Calculations on VNb2GeSi5 (I4mm) (at 3 GPa) with PBE yield an electronic DOS in a window of about ±0.2 eV centered on the Fermi energy of 0.345 states/eV per atom.
Calculations on Li2C3 (C2/m) (on the lattice of Li2N3) with PBE+D3(BJ) yield an electronic DOS in a window of about ±0.2 eV centered on the Fermi energy of 0.195 states/eV per atom.
Calculations on FeNiB (Ima2) (biaxially strained by +3.6% in the (001) plane, cell otherwise fixed) with WC yield an electronic DOS in a window of about ±0.2 eV centered on the Fermi energy of 0.773 states/eV per atom, a spin polarization ratio near the Fermi energy of -37.20 % and a maximum local spin moment of 2.009 μB.
With r²SCAN, we obtain for a sheet of NbW3S8 (ε_xx = +2.4%, other strain components zero, x ∥ shortest lattice vector) an electronic DOS in a window of about ±0.2 eV centered on the Fermi energy of 0.256 states/eV per atom.
With PBEsol, we obtain for a sheet of NbS2 (in-plane uniaxial ε = -3%, ⊥ shortest lattice translation) an electronic DOS in a window of about ±0.2 eV centered on the Fermi energy of 0.805 states/eV per atom, an E_strained − E_unstrained of 8.092 meV atom⁻¹ and a uniaxial stress as force per unit width (positive for tension) of -2.802 N/m.
With LDA, we obtain for NbB2 (P6/mmm) (on the lattice of ZrB2) an electronic DOS in a window of about ±0.2 eV centered on the Fermi energy of 0.405 states/eV per atom and an average v_F of 7.437 10⁵ m/s.
Calculations on MnVBi2 (P-3m1) with LDA yield an electronic DOS in a window of about ±0.2 eV centered on the Fermi energy of 1.093 states/eV per atom, an average v_F of 2.231 10⁵ m/s, a spin polarization ratio near the Fermi energy of 44.39 % and a maximum local spin moment of 3.258 μB.
With LDA, we obtain for a sheet of VTe2 (+0.75% uniaxial strain in its plane, at right angles to a shortest lattice vector) (remark: doubtful) an electronic DOS in a window of about ±0.2 eV centered on the Fermi energy of 0.751 states/eV per atom and a spin polarization ratio near the Fermi energy of -17.69 %.
Calculations on WPtS4 (P-6m2) with r2SCAN+rVV10 yield an electronic DOS in a window of about ±0.2 eV centered on the Fermi energy of 0.481 states/eV per atom.
Calculations on a sheet of CuCl2 (isotropic in-plane strain of +2%) with PBEsol yield an electronic DOS in a window of about ±0.2 eV centered on the Fermi energy of 1.052 states/eV per atom and a maximum local spin moment of 0.000 μB.
Calculations on PdNiV (P4/nmm) with WC yield an electronic DOS in a window of about ±0.2 eV centered on the Fermi energy of 1.028 states/eV per atom, a spin polarization ratio near the Fermi energy of 26.86 % and a maximum local spin moment of 0.704 μB.
Calculations on δ′-NbN with PBEsol yield an electronic DOS in a window of about ±0.2 eV centered on the Fermi energy of 0.202 states/eV per atom, an average v_F of 4.742 10⁵ m/s and an energy difference ΔE vs. the rock salt (B1) structure of -151.2 meV atom⁻¹.
Calculations on Co4HfZrSi4 (Cmmm) with r²SCAN yield an electronic DOS in a window of about ±0.2 eV centered on the Fermi energy of 0.457 states/eV per atom.
Calculations on Li2NiIn (F-43m) with PBE yield an electronic DOS in a window of about ±0.2 eV centered on the Fermi energy of 0.478 states/eV per atom and an average v_F of 6.661 10⁵ m/s.
With LDA, we obtain for La3Ag (P6_3/mmc) an electronic DOS in a window of about ±0.2 eV centered on the Fermi energy of 1.313 states/eV per atom.
Calculations on L12 Ni3Ge with WC (remark: doubtful) yield an electronic DOS in a window of about ±0.2 eV centered on the Fermi energy of 0.489 states/eV per atom.
With r²SCAN, we obtain for CrTiN2 (P4/mmm) an electronic DOS in a window of about ±0.2 eV centered on the Fermi energy of 0.308 states/eV per atom, an average v_F of 5.968 10⁵ m/s, a spin polarization ratio near the Fermi energy of -17.02 % and a maximum local spin moment of 2.670 μB.
Calculations on CuRhP (P-62m) (cell parameters taken from CuCoP) with PBE yield an electronic DOS in a window of about ±0.2 eV centered on the Fermi energy of 0.459 states/eV per atom.
With r²SCAN, we obtain for CsCl-type MgRh (Pm-3m) (remark: doubtful) an electronic DOS in a window of about ±0.2 eV centered on the Fermi energy of 0.502 states/eV per atom.
With PBE, we obtain for MoCo4Ni3 (P-4m2) an electronic DOS in a window of about ±0.2 eV centered on the Fermi energy of 1.090 states/eV per atom, a spin polarization ratio near the Fermi energy of -68.34 % and a maximum local spin moment of 1.876 μB.
With LDA, we obtain for Pt2AgZn (Pmmm) an electronic DOS in a window of about ±0.2 eV centered on the Fermi energy of 0.344 states/eV per atom and an average v_F of 7.971 10⁵ m/s.
Calculations on PdAg2Sn (Fm-3m) with revTPSS yield an electronic DOS in a window of about ±0.2 eV centered on the Fermi energy of 0.342 states/eV per atom and an average v_F of 9.588 10⁵ m/s.
Calculations on ZrWAl6 (C2/m) (-1% biaxial strain in the (001) plane) with PBEsol yield an electronic DOS in a window of about ±0.2 eV centered on the Fermi energy of 0.244 states/eV per atom, an E_strained − E_unstrained of 2.487 meV atom⁻¹ and an avg. in-plane stress (+ = tension) of -2.629 GPa.
With PBEsol, we obtain for L12 PdCu3 (Pm-3m) an electronic DOS in a window of about ±0.2 eV centered on the Fermi energy of 0.366 states/eV per atom, an isotropic shear modulus μ (Hill approximation) of 58.26 GPa, a Young's modulus (Voigt–Reuss–Hill average) of 157.4 GPa, an elastic stiffness constant C11 of 217.6 GPa, an elastic stiffness constant C12 of 154.9 GPa and an elastic stiffness constant C44 of 88.07 GPa.